According to DFT (PBEsol), the (100) surface plane of Ag2 Al2 La1 [I4/mmm, no. 139] (6.7-Å-thick slab) has a vacuum work function of 3.74 eV.

According to r2SCAN meta-GGA, the (010) surface plane of Mo5 Nb1 [C2/m, no. 12] (8.9-Å-thick slab) has a vacuum work function of 4.56 eV.